Computed values

* BaSrNiAsO$_6$ in F$\bar{4}$3m, #216, under uniaxial strain of +3% in the [001] direction, other dimensions fixed: LDA (remark: doubtful) DOS within ~0.2 eV of E$_F$ 0.540 states/eV per atom
* ordered Ba$_{0.5}$Sr$_{0.5}$TiO$_3$ in Fm$\bar{3}$m, #225, +0.75% equibiaxial strain in (111): PBEsol unit-cell parameter a 7.913 Å, volumetric mass density 5.587 g/cm^3, mean nearest-neighbour distance 2.140 Å, shortest Sr–neighbor distance in the first coordination shell 2.787 Å, largest Sr–ligand distance in the first coordination shell 2.809 Å, ε$_⊥$ (normal to the (111) plane) -0.440 %
* cubic lead(II) titanate: HSE06 calculated band gap 2.77 eV
* FeRuCo3Ni3 in P-4m2, -2% uniaxial strain along [100]: PBE DOS within ~0.2 eV of E$_F$ 1.208 states/eV per atom, spin polarization near the Fermi level -18.27 %, maximum local spin moment 2.738 Bohr magnetons, strain energy per atom 2.260 meV/atom, uniaxial stress (tension positive) -2.782 GPa
* ZrHfCN in Cm, #8, cell parameters taken from TiHfCN: rev-vdW-DF2 DOS within ~0.2 eV of E$_F$ 0.220 states/eV per atom
* CoAgAl$_2$ in P4/mmm, #123: PBEsol longitudinal sound velocity v$_l$ (polycrystalline) 5.695 km s⁻¹, aggregate shear-wave velocity V$_S$ 3.012 km s⁻¹, Debye characteristic temperature from elastic data 419.8 K
* BaTiPCl in R3m, #160: PBEsol cell volume per atom 22.9 Å³/atom
* PtCuAsS$_2$ in Cmc2$_1$, #36, uniaxial [010] strain of -1.2%: optB88-vdW (remark: doubtful) DOS within ~0.2 eV of E$_F$ 0.087 states/eV per atom
* La2Au2GePb in P3m1: PET-MAD-S 1.6 (machine-learned potential) bulk modulus K 67 GPa
* MnCdB$_4$H$_{16}$ in Cmm2, #35: HSE06 calculated band gap 4.42 eV
* K$_2$AgI$_3$ in P$\bar{3}$m1, #164: LDA (remark: without LO-TO splitting) maximum zone-center phonon frequency (no LO-TO splitting) 160 cm⁻¹
* InSbSTe$_2$, 2D sheet: PBE (remark: without LO-TO splitting) maximum zone-center phonon frequency (no LO-TO splitting) 229 cm⁻¹
* SrPbZr2O6 in I-42m, +2% uniaxial strain along [100]: PBEsol cell volume per atom 14.0 Å³/atom
* NbWAl$_{10}$ in P312, #149, -0.75% equibiaxial strain in (0001): PBEsol cell volume per atom 15.4 Å³/atom
* Fe$_3$PtNi$_2$ in C2/m, #12: WC DOS within ~0.2 eV of E$_F$ 0.620 states/eV per atom, spin polarization near the Fermi level -45.24 %, maximum local spin moment 2.752 Bohr magnetons
* ordered In$_{0.25}$Al$_{0.75}$P$_{0.5}$As$_{0.5}$ in Pmm2, #25, uniaxial [100] strain of -1.6%: r²SCAN electron effective mass m* 0.30 m_0
* CdZnSe2 in P-4m2: r²SCAN+D3(BJ) (remark: doubtful: it includes the strain energy of another functional's geometry) E$_{form}$ -0.75 eV atom⁻¹
* high tridymite (silicon(IV) oxide), +1.2% equibiaxial strain in (0001): non-SCC DFTB (tight binding) strain energy per atom 4.269 meV/atom, mean in-plane stress σ$_∥$ (positive = tensile) 3.492 GPa
* Ba$_2$PbGeF$_{12}$ in C2/m, #12, uniaxial [010] strain of -3%: LDA calculated minimum direct band gap 3.213 eV
* ordered Cd$_{0.5}$Hg$_{0.25}$Zn$_{0.25}$Se in P3m1, #156: PBE bulk modulus K 46 GPa
* Li$_5$VP$_2$O$_9$ in I4/mcm, #140: MACE-MPA-0 (machine-learned potential) cell volume per atom 10.4 Å³/atom
* KBiO2 in R-3m, on the lattice of RbBiO2: revPBE+D3(BJ) electron effective mass m* 0.35 m_0
* germanium disulphide in P4$_2$/nmc, #137: PBE+D3 E$_{form}$ -0.38 eV atom⁻¹ [lab value: GeS2 (phase not stated): formation enthalpy -125.4 kJ/mol (298 K)]
* CoAuGa$_3$ in P3m1, #156: MACE-MPA-0 (machine-learned potential) elastic stiffness constant C$_{44}$ 41.76 GPa
* NaCdP in P6$_3$mc, #186: r²SCAN cell volume per atom 25.3 Å³/atom
* ordered Mg$_{0.5}$Cd$_{0.5}$Se in P3m1, #156, cell parameters taken from MgCdS$_2$: GLLB-SC calculated minimum direct band gap 3.230 eV
* MoP in P63/mmc, -3% uniaxial strain along [1-100]: PET-OMAD-S (machine-learned potential) strain energy per atom 8.890 meV/atom, uniaxial stress (tension positive) -6.879 GPa
* GeHfO$_4$ in P321, #150: PBEsol electron effective mass m* 0.67 m_0
* boron nitride in P6$_3$/mmc, #194, starting model isostructural with NiAs: PET-OMat-S (machine-learned potential) (remark: doubtful: it includes the strain energy of another functional's geometry) energy relative to wurtzite 1787 meV/atom
* Y$_2$ScBiO$_6$ in R3, #146: PBEsol cell volume per atom 14.1 Å³/atom
* MgTiCo6C2 in P4/mmm, #123: MACE-MPA-0 (machine-learned potential) VRH shear modulus G 85.57 GPa, VRH Young's modulus 223.6 GPa, elastic stiffness constant C$_{11}$ 359.6 GPa, elastic stiffness constant C$_{12}$ 111.0 GPa, elastic stiffness constant C$_{13}$ 112.5 GPa, elastic stiffness constant C$_{33}$ 344.6 GPa
* Pb3SnTi2O9 in Cmmm: revPBE E$_{form}$ -1.87 eV atom⁻¹